Simulation summary

DFT-r2SCAN run on MgMn₄AlB₄ [Pmmm] finished: G-modulus = 117 GPa, Young's modulus = 262 GPa
DFT-r2SCAN run on Hf4Os3Au [Im-3m] finished: G-modulus = 92 GPa, Young's modulus = 240 GPa
DFT-r2SCAN run on NaLaScTaO₆ [Pc] finished: G-modulus = 85 GPa, Young's modulus = 217 GPa
DFT-r2SCAN run on Sc₃Fe₂Ge₃ [Cmcm] finished: G-modulus = 56 GPa, Young's modulus = 142 GPa